Computed values

Task: estimate the DFT (r2SCAN) result for an O atom (bonded to 4 In; 3.03 Å from the defect) at interstitial H (charge -1; as H on metal; nearest metals In at 1.8 Å, In at 2.3 Å, In at 2.5 Å, In at 2.5 Å and In at 3.2 Å) in In2O3 in the amorphous phase (remark: not checked against measurements; a learned potential made the glass; usually not the lowest form at this charge; without the cell's charged background, about 0.2 eV higher per unit of positive charge; with the core hole its sign may differ).
Answer: initial-state ΔBE(O 1s) vs. the O mean in the defect-free film 0.13 eV and initial-state oxygen 1s core-electron binding energy minus that of the same atom without the defect -0.07 eV

Task: estimate the DFT (r2SCAN) result for an O atom (bonded to 2 In and 2 Zn; to 2 In and 1 Zn without the defect; 2.94 Å from the defect) at an O vacancy holding two H (charge +2; as one H on metal and a hydroxyl; the missing O was bonded to 1 In, 1 Ga and 2 Zn; nearest metals Zn at 1.8 Å, Zn at 2.0 Å, Ga at 2.2 Å, In at 2.9 Å and Zn at 3.3 Å) in In-Ga-Zn oxide (amorphous, 2:1:2 metal atomic ratio) (remark: not checked against measurements; a learned potential made the glass; without the cell's charged background, about 0.2 eV higher per unit of positive charge; with the core hole its sign may differ).
Answer: initial-state ΔBE(O 1s) vs. the O mean in the defect-free film 0.29 eV and initial-state oxygen 1s core-electron binding energy minus that of the same atom without the defect 0.29 eV

Task: estimate the DFT (r2SCAN) result for an O atom (bonded to 3 In and 1 Zn; 3.20 Å from the defect) at an O vacancy holding two H (charge 0; as two H on metals; the missing O was bonded to 3 In and 1 Zn; nearest metals In at 1.9 Å, In at 2.5 Å, In at 2.5 Å, Zn at 2.6 Å and In at 3.6 Å) in In-Ga-Zn oxide (amorphous, 5:1:3 metal atomic ratio) (remark: not checked against measurements; a learned potential made the glass; with the core hole its sign may differ).
Answer: initial-state ΔBE(O 1s) vs. the O mean in the defect-free film 0.38 eV and initial-state oxygen 1s core-electron binding energy minus that of the same atom without the defect -0.03 eV

Q: What does DFT (r2SCAN) give for an O atom (bonded to 3 In and 1 Zn; 3.56 Å from the defect) at interstitial H (charge -1; as a hydroxyl; nearest metals In at 2.6 Å, In at 2.6 Å, Ga at 2.7 Å, Zn at 2.8 Å and In at 3.1 Å) in In-Ga-Zn oxide (amorphous, 3:1:2 metal atomic ratio) (remark: not checked against measurements; a learned potential made the glass; it may ionize in a larger cell; metals trap two of the electrons, and in HSE06 such forms are almost never as stable as charge +1; without the cell's charged background, about 0.2 eV higher per unit of positive charge; with the core hole its sign may differ)?
A: The initial-state ΔBE(O 1s) vs. the O mean in the defect-free film is 0.30 eV and the initial-state oxygen 1s core-electron binding energy minus that of the same atom without the defect is 0.01 eV.

Q: What does DFT (r2SCAN) give for an O atom (of a hydroxyl; neighbours In at 2.06 Å (which has 4 O), In at 2.30 Å (5 O); H at 0.968 Å; 0.97 Å from the defect) at interstitial H (charge +1; as a hydroxyl; nearest metals In at 2.6 Å, In at 2.6 Å, Zn at 3.7 Å, Zn at 3.7 Å and Zn at 3.8 Å) in low-density amorphous InGaZnO4 (4.75 g/cm³) (remark: not checked against measurements; a learned potential made the glass; without the cell's charged background, about 0.2 eV higher per unit of positive charge; with the core hole its sign may differ)?
A: The initial-state ΔBE(O 1s) vs. the O mean in the defect-free film is 0.73 eV and the initial-state oxygen 1s core-electron binding energy minus that of the same atom without the defect is 0.74 eV.

Q: What does DFT (r2SCAN) give for an O atom (bonded to 1 Ga and 3 Zn; 2.90 Å from the defect) at an O vacancy holding one H (charge +1; as H on metal; the missing O was bonded to 2 Ga and 2 Zn; nearest metals Ga at 1.8 Å, Zn at 2.0 Å, Ga at 2.5 Å, Zn at 2.7 Å and Zn at 2.9 Å) in amorphous Ga-Zn-O with Ga:Zn = 1:1 (remark: not checked against measurements; a learned potential made the glass; without the cell's charged background, about 0.2 eV higher per unit of positive charge; with the core hole its sign may differ)?
A: The initial-state ΔBE(O 1s) vs. the O mean in the defect-free film is 0.32 eV and the initial-state oxygen 1s core-electron binding energy minus that of the same atom without the defect is 0.12 eV.

Q: What does DFT (r2SCAN) give for an O atom (bonded to 1 In and 2 Ga; 2.83 Å from the defect) at an O vacancy (charge +2; the missing O was bonded to 1 In and 2 Ga; nearest metals Ga at 2.4 Å, In at 2.5 Å, Ga at 2.9 Å, Ga at 2.9 Å and Ga at 3.3 Å) in amorphous In-Ga-Zn oxide (In:Ga:Zn = 1:4:1) (remark: not checked against measurements; a learned potential made the glass; without the cell's charged background, about 0.2 eV higher per unit of positive charge; with the core hole its sign may differ)?
A: The initial-state ΔBE(O 1s) vs. the O mean in the defect-free film is -0.21 eV and the initial-state oxygen 1s core-electron binding energy minus that of the same atom without the defect is 0.24 eV.

Task: estimate the DFT (r2SCAN) result for an O atom (bonded to 1 Ga and 2 Zn; 2.93 Å from the defect) at an O vacancy holding two H (charge +2; as one H on metal and a hydroxyl; the missing O was bonded to 1 In, 1 Ga and 2 Zn; nearest metals Ga at 1.9 Å, Zn at 2.0 Å, Zn at 2.2 Å, In at 3.1 Å and Ga at 3.5 Å) in In-Ga-Zn oxide (amorphous, 1:3:6 metal atomic ratio) (remark: not checked against measurements; a learned potential made the glass; without the cell's charged background, about 0.2 eV higher per unit of positive charge; with the core hole its sign may differ).
Answer: initial-state ΔBE(O 1s) vs. the O mean in the defect-free film -0.33 eV and initial-state oxygen 1s core-electron binding energy minus that of the same atom without the defect 0.03 eV

Task: estimate the DFT (r2SCAN) result for interstitial H (charge +1) in amorphous Ga-Zn-O with Ga:Zn = 2:1 (remark: not checked against measurements; a learned potential made the glass; without the cell's charged background, about 0.2 eV higher per unit of positive charge; with the core hole its sign may differ; some sites include a lasting rearrangement of the glass).
Answer: initial-state ΔEB(O 1s) (mean for non-hydroxyl O within 4 Å of the defect, referenced to the same atoms in the defect-free cell, averaged over 6 sites) 0.16 eV, initial-state O 1s core-electron binding energy shift (ΔCEBE) from the same atoms in the defect-free host, averaged over non-hydroxyl O within 4 Å of the defect, minimum of 6 sites sampled 0.08 eV and initial-state O 1s core-electron binding energy shift (ΔCEBE) from the same atoms in the defect-free host, averaged over non-hydroxyl O within 4 Å of the defect, maximum of 6 sites sampled 0.22 eV

Task: estimate the DFT (r2SCAN) result for an O atom (bonded to 2 In and 1 Ga; 3.96 Å from the defect) at an O vacancy (charge +2; the missing O was bonded to 3 In; nearest metals In at 2.3 Å, In at 2.4 Å, In at 2.5 Å, In at 2.8 Å and Ga at 3.7 Å) in amorphous In-Ga-O with In:Ga = 3:1 (remark: not checked against measurements; a learned potential made the glass; without the cell's charged background, about 0.2 eV higher per unit of positive charge; with the core hole its sign may differ).
Answer: initial-state ΔBE(O 1s) vs. the O mean in the defect-free film 0.13 eV and initial-state oxygen 1s core-electron binding energy minus that of the same atom without the defect 0.23 eV

Task: estimate the DFT (r2SCAN) result for an O atom (bonded to 2 In and 1 Zn; 3.26 Å from the defect) at an O vacancy (charge 0; the missing O was bonded to 3 Ga; nearest metals Ga at 1.6 Å, Ga at 1.6 Å, Ga at 2.4 Å, Ga at 3.2 Å and Zn at 3.4 Å) in In-Ga-Zn oxide (amorphous, 1:2:1 metal atomic ratio) (remark: not checked against measurements; a learned potential made the glass; with the core hole its sign may differ).
Answer: initial-state ΔBE(O 1s) vs. the O mean in the defect-free film -0.71 eV and initial-state oxygen 1s core-electron binding energy minus that of the same atom without the defect -0.02 eV

Task: estimate the DFT (r2SCAN) result for an O atom (bonded to 2 Ga and 1 Zn; 3.22 Å from the defect) at an O vacancy (charge +2; the missing O was bonded to 3 Ga; nearest metals Ga at 1.7 Å, Ga at 1.9 Å, Zn at 3.1 Å, Zn at 3.3 Å and Ga at 3.4 Å) in In-Ga-Zn oxide (amorphous, 1:3:2 metal atomic ratio) (remark: not checked against measurements; a learned potential made the glass; includes a lasting rearrangement of the glass; without the cell's charged background, about 0.2 eV higher per unit of positive charge; with the core hole its sign may differ).
Answer: initial-state ΔBE(O 1s) vs. the O mean in the defect-free film -0.24 eV and initial-state oxygen 1s core-electron binding energy minus that of the same atom without the defect -0.10 eV

Task: estimate the DFT (r2SCAN) result for an O atom (bonded to 1 In and 2 Ga; 3.39 Å from the defect) at interstitial H (charge +1; as a hydroxyl; nearest metals Ga at 2.4 Å, Zn at 2.5 Å, Ga at 2.5 Å, Ga at 2.8 Å and In at 2.9 Å) in In-Ga-Zn oxide (amorphous, 2:2:1 metal atomic ratio) (remark: not checked against measurements; a learned potential made the glass; includes a lasting rearrangement of the glass; without the cell's charged background, about 0.2 eV higher per unit of positive charge; with the core hole its sign may differ).
Answer: initial-state ΔBE(O 1s) vs. the O mean in the defect-free film -0.04 eV and initial-state oxygen 1s core-electron binding energy minus that of the same atom without the defect 0.09 eV

Task: estimate the DFT (r2SCAN) result for an O atom (bonded to 3 In and 1 Ga; 2.50 Å from the defect) at interstitial H (charge +1; as a hydroxyl; nearest metals In at 2.6 Å, In at 2.8 Å, Ga at 2.8 Å, In at 2.9 Å and Ga at 3.1 Å) in In-Ga-Zn oxide (amorphous, 2:1:1 metal atomic ratio) (remark: not checked against measurements; a learned potential made the glass; without the cell's charged background, about 0.2 eV higher per unit of positive charge; with the core hole its sign may differ).
Answer: initial-state ΔBE(O 1s) vs. the O mean in the defect-free film 0.33 eV and initial-state oxygen 1s core-electron binding energy minus that of the same atom without the defect 0.24 eV

Task: estimate the DFT (r2SCAN) result for an O atom (bonded to 1 In and 2 Ga; 3.32 Å from the defect) at an O vacancy (charge 0; the missing O was bonded to 3 In and 1 Ga; nearest metals Ga at 1.8 Å, In at 1.8 Å, In at 2.2 Å, In at 2.5 Å and Ga at 3.3 Å) in amorphous In-Ga-O with In:Ga = 1:1 (remark: not checked against measurements; a learned potential made the glass; with the core hole its sign may differ).
Answer: initial-state ΔBE(O 1s) vs. the O mean in the defect-free film -0.22 eV and initial-state oxygen 1s core-electron binding energy minus that of the same atom without the defect -0.23 eV

Task: estimate the DFT (r2SCAN) result for an O atom (bonded to 2 In and 1 Ga; 3.07 Å from the defect) at interstitial H (charge -1; as a hydroxyl; nearest metals Ga at 2.4 Å, In at 2.6 Å, In at 2.7 Å, In at 2.8 Å and In at 3.2 Å) in In-Ga-Zn oxide (amorphous, 4:1:1 metal atomic ratio) (remark: not checked against measurements; a learned potential made the glass; metals trap two of the electrons, and in HSE06 such forms are almost never as stable as charge +1; includes a lasting rearrangement of the glass; without the cell's charged background, about 0.2 eV higher per unit of positive charge; with the core hole its sign may differ).
Answer: initial-state ΔBE(O 1s) vs. the O mean in the defect-free film 0.00 eV and initial-state oxygen 1s core-electron binding energy minus that of the same atom without the defect -0.02 eV